crystal, symmetry, system, theory, mean in-plane tensile surface stress [N/m]
Ti3SiC, Cmcm, "(010) surface, ending in half a plane of Si over 2 Ti", r2SCAN, 0.5
(01-12) Mo3N2 surface, "R-3m, no. 166", "outermost layer N, subsurface Mo", r2SCAN, 3.4
(101) AgCaMg4 surface, "Pmma, no. 51", "outermost layer half a layer of Mg, subsurface Ca", r2SCAN, 0.3
(021) Ag3BaSr surface, "Cmcm, no. 63", "outermost layer BaAg, subsurface Ag", r2SCAN, 0.1
(010) CrB-type calcium monosilicide surface, -, "outermost layer Ca, subsurface Si", r2SCAN, 0.8
(110) Hg2Mg surface, "I4/mmm, no. 139", "outermost layer Hg2Mg, subsurface Hg2Mg", r2SCAN, 1.3
(10-10) N2STi2 surface, "P63/mmc, no. 194", "outermost layer half a layer of S, subsurface TiN", r2SCAN, 2.5
(001) AlGa3Sr3 surface, "C2/m, no. 12", "outermost layer SrGa, subsurface SrGa and Sr", r2SCAN, 0.5
(110) Sb4V5 surface, "I4/m, no. 87", "outermost layer Sb, subsurface V", r2SCAN, 0.5
(001) Hg2Sr surface, "Imma, no. 74", "outermost layer Sr, subsurface 2 Hg", r2SCAN, 0.7
NiTa3S6, P6322, "(0001) surface, ending in half a plane of Ni over 3 S", r2SCAN, -0.3
(001) Ba2GeSe2Te2 surface, "P21/m, no. 11", "outermost layer Ba, subsurface Te", r2SCAN+rVV10, 0.2